Simulation summary

| compound | case | functional | remark | result |
|---|---|---|---|---|
| free-standing (-101) slab of monoclinic (P21/c) HfO2 with 4 cation layers | bare | r²SCAN+rVV10 | not checked against measurements; the film left that phase as it relaxed, and what it became depends on the search | effective coordination number in cation layer 1 (counted from the surface, mean of both faces) 5.0; effective coordination number in cation layer 2 (counted from the surface, mean of both faces) 7.2 |
| free-standing (111) slab of monoclinic (P21/c) ZrO2 with 5 cation layers | at +3% biaxial strain, bare | r²SCAN+rVV10 | not checked against measurements | effective coordination number in cation layer 1 (counted from the surface, mean of both faces) 5.2; effective coordination number in cation layer 2 (counted from the surface, mean of both faces) 6.6; effective coordination number in cation layer 3 (counted from the surface, mean of both faces) 6.6 |
| a free-standing (-101) film of 8 cation layers cut from monoclinic (P21/c) Hf0.5Zr0.5O2 | Hf and Zr in alternate planes, bare | r²SCAN+rVV10 | not checked against measurements | effective coordination number in cation layer 1 (counted from the surface, mean of both faces) 4.8; effective coordination number in cation layer 2 (counted from the surface, mean of both faces) 6.8; effective coordination number in cation layer 3 (counted from the surface, mean of both faces) 6.9; effective coordination number in cation layer 4 (counted from the surface, mean of both faces) 6.8 |